crystal; system; functional; remark; mean C–Si distance over 3 neighbors of the defect C atom in a 64-site cell with one k-point [Å]; F–Si bond length at the defect (64-site supercell, single k-point) [Å]
Si-I; F–C defect pair (F_i–C_i), Cs-symmetric defect, net charge -1; PBEsol at r2SCAN's lattice; further local modes may be missing; 1.798; 1.685